gas-phase dissociative ionization e⁻ + Sb(vinyl) → Sb + C2H3⁺ + 2 e⁻ | r2SCAN-D4//ωB97X-D3(BJ) (remark: not checked against measurements) | reaction threshold energy from thermochemistry at 0 K 11.16 eV
Ti at the Σ3(111)[1-10] coherent twin boundary in fcc Cu, substitutional (Cu replaced), solute loading 3.01 atoms per nm² | r2SCAN + Landauer transport (remark: this method missed its lab check on pure metals' clean boundaries; the solute hardly binds there; the solute's site lies off the boundary plane; may not be converged) | ΔRA relative to the clean boundary 0.496 fΩ m² | ASR (area-specific resistance) 0.521 fΩ m² | R̄ 36.8 % | specific Landauer conductance (per unit area) 0.7056 ×10¹⁵ S/m²
ZnInGaO4 (IGZO) [R3m, No. 160], O vacancy, direction-averaged, ordered crystal model, O site in a 1 Ga/3 Zn coordination shell, defect charge q = +2, N_def = 1×10^20 cm^-3, phonon-electron scattering omitted | r2SCAN + T-matrix and Boltzmann transport (remark: this method missed its lab check on dopants that give free carriers; the defect's scattering is probably a little low; the real, disordered material conducts heat much less well; a lower structure may have been missed; this charge state may not be the stable one) | κL (300 K, boundary MFP 20 nm) 4.71 W m⁻¹ K⁻¹ | κL (300 K, boundary MFP 100 nm) 7.57 W m⁻¹ K⁻¹ | κL (300 K, boundary MFP 1000 nm) 12.4 W m⁻¹ K⁻¹
amorphous In-Ga-O with In:Ga = 2:1, In atom (neighbours O at 2.06, 2.10, 2.13, 2.19 and 2.33 Å; nearest metal Ga at 3.03 Å; 4.63 Å from the defect) at an O vacancy (charge +1; the missing O was bonded to 1 In and 2 Ga; nearest metals Ga at 2.0 Å, In at 2.1 Å, Ga at 2.6 Å, Ga at 2.9 Å and In at 3.6 Å) | HSE06 on r2SCAN geometries (remark: a learned potential made the glass; the structure isn't a minimum in HSE06; it may ionize in a larger cell; this form is never the stable one in HSE06) | spin-up minus spin-down s-electron count in the atomic PAW sphere 0.006 electrons | p-projected spin density integrated over the atomic PAW sphere 0.001 electrons | d-orbital spin population in the atom's PAW sphere 0.000 electrons
clean Ru(0001), C atom (bonded to 3 H and N, and to Ru of the surface; one of 2 alike) of intact adsorbed Ta(NMe2)5, adsorbed at a surface density of 0.99 × 10¹⁴ per cm² | r2SCAN ΔSCF on r2SCAN+rVV10 geometries (remark: not checked against measurements; at best metastable, as a reacted form is lower) | shift in carbon 1s binding energy from that of carbon bonded to 3 H and N in gaseous pentakis(dimethylamino)tantalum, after addition of the adsorbate-free surface's work function -0.39 eV | initial-state part of the C 1s shift (relative to C bonded to 3 H and N in gaseous Ta(NMe2)5, after adding the adsorbate-free surface's work function) 2.32 eV | final-state (screening) part of the C 1s shift (relative to C bonded to 3 H and N in gaseous Ta(NMe2)5, after adding the adsorbate-free surface's work function) -2.71 eV
methylated amorphous SiO2 with 2.8 Si-CH3/nm² and 1.4 OH/nm² (model of SiOCH), reaction OH* + EtOH → OEt* + H2O (EtOH = ethanol), supercell area 1.45 nm², p_gas = 10 Pa | transition-state theory on HSE06-D3(BJ)//r2SCAN+rVV10 (remark: r2SCAN+rVV10 missed its lab check on sticking probabilities; one patch of a glass that a learned potential made; the slab may have a lower form; with estimated vibrations) | log10(r_net / s⁻¹) per site at 150 °C, competing reactions neglected -7.2 | log10(r_net / s⁻¹) per site at 250 °C, competing reactions neglected -5.9 | log10(r_net / s⁻¹) per site at 350 °C, competing reactions neglected -5.0 | log10(r_net / s⁻¹) per site at 450 °C, competing reactions neglected -4.4
SiC [P63mc], interstitial H at the Si core of the Frank partial of vacancy type, 4H polytype, Burgers vector 1/4[0001], line along ⟨11-20⟩, fault plane (0001), lowest core structure found, one defect per 12.3 Å of line | DFT-r2SCAN (remark: not checked against measurements) | Fermi level above the bulk VBM at which the defect at the core changes between charge states +1 and 0 1.23 eV | Fermi level above the bulk VBM at which the defect at the core changes between charge states 0 and -1 1.46 eV | bulk defect level (+1/-1) above Ev 1.35 eV
bare β-Si3N4(0001), etch step HF(g) → F (on 1 Si) + H (on 1 N) (HF splitting its H-F bond, starting over Si and N), 1.50 nm² cell | HSE06-D3(BJ)//r2SCAN+rVV10 (remark: not checked against measurements; the surface is metastable, as it has a lower form) | reaction energy relative to the separated reactants -3.67 eV | overall reaction energy of the same dissociative step from non-interacting reactants to the most stable final state found (which may not be bonded as written) -4.16 eV
gaseous Ga(OH), name: hydroxogallium | binary-encounter-Bethe (BEB) theory on Hartree-Fock orbitals with an ωB97M-V threshold (remark: not checked against measurements) | total cross section for ionization by electron impact at 10 eV 0.0465 Å² | total cross section for ionization by electron impact at 12 eV 0.370 Å² | total cross section for ionization by electron impact at 15 eV 0.983 Å² | total cross section for ionization by electron impact at 20 eV 2.02 Å² | total cross section for ionization by electron impact at 30 eV 3.38 Å² | total cross section for ionization by electron impact at 50 eV 4.55 Å²
In–O bond rupture by aqueous H3PO4 attack on indium silicate modeled as the [In(OH)3–OSi(OH)3]⁻ cluster, with 3 extra explicit water molecules and 1 M etchant, route where the new group first attaches to the metal | B3LYP-D4/C-PCM (remark: this method missed its lab check; the metal has fewer neighbors than in many solids, so may react far more easily than its film; the metal may hold too few waters; ωB97M-V's barriers on metals are below measured ones; forms with a further bridge, which can be much lower, were left out) | Gibbs free energy increase at 25 °C between the two points that define the ωB97M-V barrier 24.4 kJ/mol
pristine CoSi2(111) terminated by a complete Si–Co–Si triple layer, surface Si atom (bonded to 3 Co and 3 Si, and to O of the adsorbate; level with the adsorbate-free surface's top heavy atom) beside reacted H2O2 (split into OH (on Si) and OH (on Co and Si)), adsorbed at a surface density of 0.91 × 10¹⁴ per cm² | r2SCAN+rVV10 (remark: other products may be lower) | minimum Si–Co bond length 2.27 angstrom | length of the longest silicon–cobalt bond 2.32 angstrom | shortest Si–Si bond 2.56 angstrom | Si-Si bond length (max) 2.60 angstrom | Si–O(ads) bond length 1.68 angstrom
clean TiN (100) facet, reaction Mo(C6H6)2 → C12H11Mo* + H* (by C-H scission, on the surface's metal atoms) at a full inhibitor layer of aniline (bound by aniline → C6H6N* + ½ H2; 4.5 per nm²), less one molecule per cell,, in-plane cell area 1.78 nm² | rev-vdW-DF2//r2SCAN+rVV10 (remark: not checked against measurements; other bonds change too) | Ea from the adsorbed state 1.08 eV
gas-phase dissociative electron attachment e⁻ + La(iPr-fmd) → La + iPr-fmd⁻, iPr-fmd: N,N'-diisopropylformamidinato | B2GP-PLYP-D3(BJ)//ωB97X-D3(BJ) (remark: not checked against measurements; a ground state's spin is unsure; spin-contaminated; an atom's spin-orbit lowering may be too small) | reaction threshold energy from thermochemistry at 0 K 2.67 eV
Hf(NEtMe)4 adsorbed on fluorinated wurtzite ZnO(10-10), with 11.9 F per nm², molecular adsorption, coverage 0.50 nm⁻² | r2SCAN+rVV10 (remark: the surface is metastable, as it has a lower form; a bond of the surface opens) | Bader net charge on the adsorbed molecule or its fragments 0.44 e | vacuum level shift ΔE_vac due to adsorption -1.53 eV
one added water molecule (whole or as two hydroxyls) in amorphous Ga-Zn oxide (Ga:Zn = 1:5), at a site beside a void where it rests at charge 0 as two hydroxyls, with O bonded to Zn at 2.02 Å, Zn at 2.03 Å, Zn at 2.22 Å, and O bonded to Zn at 1.99 Å, Zn at 2.03 Å, Zn at 2.08 Å, Fermi level at the conduction band minimum, against water vapour | DFT-r2SCAN (remark: a learned potential made the glass; not checked against measurements, and a related check on crystals missed; without dispersion; one site in one model; includes a lasting rearrangement of the glass) | formation energy in charge state 0 -1.60 eV
R3m InGaZnO4 with Al substituted for 6.25% of the In atoms (7.7×10²⁰ cm⁻³), crystal with separate Ga and Zn layers, neutral dopants in a periodic supercell, undoped r2SCAN lattice parameters, without SOC | TASK on r2SCAN geometries (remark: not checked against measurements) | Ω_cell × rms electron–dopant matrix element Mkk′ for k and k′ 0.60 Å⁻¹ apart at 1.09 eV from the band edge 55 eV Å³